ZnPd14Sc in P4/mmm, tetragonal, neutral Pd-site vacancy (V_Pd) (site 3 of 5), 32-atom simulation cell
functional: DFT-PBEsol
density of states within about 0.4 eV of the Fermi energy: 1.132 states/eV per atom

HfZrVN3 in Imm2, (010) surface, 8.9 Å film
functional: DFT-PBEsol
density of states within about 0.2 eV of the Fermi energy: 0.556 states/eV per atom
maximum atom-resolved spin moment: 0.360 μ_B

Ga4NPAs2 in P-4m2, tetragonal
functional: r2SCAN-L
calculated largest gap near E_F: 0.240 eV
calculated ε(lowest unoccupied) − ε(highest occupied): 0.240 eV

ordered In0.6Ga0.4P0.4As0.6 in Cm, monoclinic
functional: DFT-r2SCAN
a-axis length: 13.71 Å
lattice constant b: 4.122 Å
length of lattice vector c: 10.13 Å

ordered Mg0.2Zn0.8O in R3m, rhombohedral, N on the O site (N_O) (site 4 of 5), doped with 6.67% nitrogen
functional: DFT-PBEsol
remark: doubtful: the moment doesn't fit the electron count, so bands are partly filled on this k-mesh
calculated largest gap near E_F: 0.617 eV
calculated ε(lowest unoccupied) − ε(highest occupied): 0.000 eV
experiment: Mg0.2Zn0.8O (alloy, wurtzite, P63mc): optical gap 3.75 eV (film, 300 K, nominal composition, Mg fraction 0.1725 by EDX, Tauc plot of absorption)

silver tetrathiophosphate in Pmn21, orthorhombic, C on the P site (C_P), 1-in-4 replacement
functional: MACE-MPA-0 (machine-learned potential)
ΔE_sub: 2.72 eV

AlScGe, film with its surfaces parallel to the (100) planes, thickness ≈ 8 Å, indices referred to the ordered cell, Ga substituted for the outermost Al
functional: WC
density of states within about 0.2 eV of the Fermi energy: 0.500 states/eV per atom

BiCaS2Cl in C2/m, monoclinic, Ge on the Bi site (Ge_Bi), 1-in-6 replacement
functional: DFT-PBEsol
ΔE_sub: 1.05 eV